Compound; Space group; Functional; Fermi-level density of states [per eV per atom]
Y₅Pt₂Bi; I4/mcm; DFT-r2SCAN; 0.80
Fe₃Co; R3̄m; DFT-r2SCAN; 0.32
Hf₂Rh₄Pt₂B; I4/mmm; DFT-r2SCAN; 0.55
MgGaSn2; Cmmm; DFT-r2SCAN; 0.41
Ca₂MgPt₃Ga₄; P4̄m2; DFT-r2SCAN; 0.48
PdTi4S8; C2/m; DFT-r2SCAN; 0.20
KYCu₂Sb₂; P3̄m1; r²SCAN+rVV10; 0.19
Ca₂Ge₂Bi; Cmmm; r²SCAN+rVV10; 0.35